Computed values

| crystal | space group | method | remark | result |
|---|---|---|---|---|
| Cs₄Rb₃Fe₂F₁₁ | I4/mmm | r2SCAN+U | the magnetic order is undecided | net magnetization 0.0 μ_B/atom |
| NiFeOF₃ | Pmn2₁ | r2SCAN+rVV10 | - | net magnetization 0.0 μ_B/atom |
| LaCl₂ | I4/mmm | PBE | - | ΔHf -2.1 eV atom⁻¹ |
| YMg₂Ga | Cmcm | r2SCAN | - | volume 23 Å³ per atom |
| EuMoO₄Cl | P1̄ | r2SCAN | - | computed min. direct gap 0.38 eV |
| Sc₃Ti₂Ga₄ | P6₃/mcm | PBE | - | mass per unit volume 5.13 g/cm^3; energy relative to competing phases 47 meV atom⁻¹; cohesive energy Ec 4.20 eV atom⁻¹; electronic DOS g(EF) 0.87 per eV per atom |
| NaB₃C | P4/mbm | r2SCAN | - | elastic shear modulus 113.1 GPa; Young's modulus of elasticity 275 GPa |
| Li2ReO3 | R-3c | r2SCAN | - | mass per unit volume 7.83 g/cm^3; energy relative to competing phases 116 meV atom⁻¹; cohesive energy Ec 5.05 eV atom⁻¹ |
| VW₃ (111) surface | Fm3̄m | r2SCAN | - | surface energy per unit area 3.8 J/m^2 |
| CsHgF | P4/nmm | r2SCAN | - | volume 30 Å³ per atom |
| CsBa2InPa2O9 | P3m1 | HSE06 | - | computed min. direct gap 5.06 eV |
| EuWO₄Cl | C2/m | r2SCAN | the magnetic order is undecided | max. atomic moment 6.00 Bohr magnetons; magnetization 0.54 T; energy by which FM order is favored over the best competing order 0.0 meV per magnetic atom |